{"formula": "SrBa3As", "sg": "No. 166", "case": "point defect Rb_Ba, 1 out of 21", "xc": "vdW-DF-cx", "electronic DOS in a window of about ±0.4 eV centered on the Fermi energy [states/eV per atom]": 0.975}
{"formula": "Y4Rh3Pt", "sg": "P4/mmm", "case": "neutral Rh vacancy (site 1 of 3), 32-atom cell", "xc": "r²SCAN", "electronic DOS in a window of about ±0.4 eV centered on the Fermi energy [states/eV per atom]": 0.491}